Task: estimate the ωB97X-D3(BJ) result for gaseous TeF5⁻ (singlet, anion of: tellurium pentafluoride).
Answer: shortest centre–ligand Te–F bond distance 1.874 Å, largest Te–F separation between centre and ligand 1.969 Å, smallest F–Te–F valence angle 82 degrees and ∠(F–Te–F)_max 165 degrees

Task: estimate the r²SCAN result for a Ca atom occupying a Zr lattice site (Ca_{Zr}) in monoclinic zirconium oxide (in the q = -2 charge state) (remark: such values missed their lab check, which had only other elements).
Answer: initial-state Zr 3d BE shift vs. pristine bulk (one atom, 3.3 Å from defect center) -0.51 eV, zirconium 3d initial-state chemical shift in binding energy, referenced to the perfect lattice and averaged over the 2 atoms in the lower-valued of 2 distinct sets lying 3.4 Å from the centre of the defect -0.48 eV, initial-state Zr 3d core-level binding energy shift relative to the pristine crystal, averaged over 2 atoms at 3.4 Å from the defect center (higher value of 2 inequivalent site types at that distance) -0.36 eV, initial-state contribution to the Zr 3d XPS binding-energy shift from the pristine crystal, averaged over 2 atoms 3.5 Å from the defect centre -0.38 eV and initial-state Zr 3d BE shift vs. pristine bulk (one atom, 3.9 Å from defect center) -0.54 eV

Q: What does r2SCAN+rVV10 give for the reaction Si-H* + SiH2Cl2 → Si-Cl* + SiH3Cl on (2×1)-reconstructed Si₀.₅Ge₀.₅(100) with each dimer atom capped by one H (1.22 nm² periodic slab model) (remark: one random arrangement of the alloy)?
A: The d(Si–Cl) of the new bond in the product is 2.08 Å.

Task: estimate the r2SCAN-D4//ωB97X-D3(BJ) result for the process e⁻ + WO(OH) → WO + OH⁻ (dissociative attachment, gas phase) (remark: not checked against measurements; a ground state's spin is unsure).
Answer: thermochemical threshold at 0 K 3.63 eV